ZnO (zinc(II) oxide), carbon at an interstitial site (C<sub>i</sub>), charge +1, 1 unpaired electron, no free-carrier scattering, averaged over directions / HSE06 (partly with r2SCAN force constants) + T-matrix and Boltzmann transport (remark: the same calculation in r2SCAN missed its lab check on dopants that give free carriers; the defect's scattering is probably a little low; leaves out scattering by the defect's spin or reorientation; from a small supercell, whose images affect the defect strongly; rough, as an atom is too loosely held to be harmonic) / lattice thermal conductivity at 300 K (1e17 defects/cm³): 54.1 W/(m K) / lattice thermal conductivity at 300 K (1e18 defects/cm³): 53.7 W/(m K) / lattice thermal conductivity at 300 K (1e19 defects/cm³): 50.0 W/(m K) / lattice thermal conductivity at 300 K (1e20 defects/cm³): 35.0 W/(m K) / lattice thermal conductivity at 300 K (1e21 defects/cm³): 15.4 W/(m K)